Simulation summary

When an unsupported (100) nanosheet comprising 6 cationic layers of antipolar Pbca-HfO2 (indexed on a 10.0 × 5.2 × 5.0 Å cell, with 2 × (O replaced by 2 F) on each face per 26 Å² cell) is calculated with r²SCAN+rVV10 (remark: not checked against measurements), the spacing between cation layers 1 and 2 (counted from the surface, mean of both faces) is 2.536 Å, the spacing between cation layers 2 and 3 (counted from the surface, mean of both faces) is 2.661 Å and the spacing between cation layers 3 and 4 (counted from the surface, mean of both faces) is 2.336 Å.